Computed values

aqueous cleavage of the Si-O bond of Si(OSi(OH)3)F2-OSi(OH)3 (a cluster model of SiO2) by HF2⁻, associative attack at 1 molar etchant, with 3 more water molecules included explicitly by ωB97M-V/C-PCM//B3LYP-D4 (remark: this method missed its lab check) => G_rel of the 4th TS (Si–O bond-breaking step, 25 °C, separated reactants as reference) -2.6 kJ mol⁻¹, free energy of the product complex with respect to the isolated reactants at 25 °C -27.0 kJ mol⁻¹